Simulation summary

[r2SCAN] BaMg₂Si₂O₇ [C2/c, no. 15]: magnetic moment = 0.00 μB per atom
[PBEsol] ScMnFe₄ [F4̄3m, no. 216]: e-ph-limited resistivity at 300 K, minimised over current direction = 17.97 μΩ cm, mean spin polarisation of the phonon-limited current = 0.00 %, unsigned mean current spin polarisation with phonon scattering alone = 0.00 %, phonon-limited current spin polarization P, maximized over direction = 0.00 %
[HSEsol] CdZn₃Te₄ [P4̄3m, no. 215]: magnetic moment = 0.00 μB per atom
[r2SCAN] Ta5As4 [I4/m]: magnetic moment = 0.00 μB per atom
[r2SCAN+rVV10] Cd₂AuInTe₄ [Pmn2₁, no. 31]: shear modulus = 14 GPa, Young's modulus E = 39 GPa
[r2SCAN] ThZrGe₂NbN₇ [Cmm2, no. 35], (010) facet (remark: may be polar): γ_surf = 1.39 J m-2
[PBEsol] ThCr2Si2-type ScCo₂Si₂, (001) facet, ISPIN = 1: vacuum work function = 3.34 eV
[strained cells' stresses (r2SCAN)] Cu₂MgGeTe₄ [I4̄2m, no. 121], temperature: 600, bands: hse06, carriers: electrons, doping: 19: longitudinal modulus M passed to AMSET = 79 GPa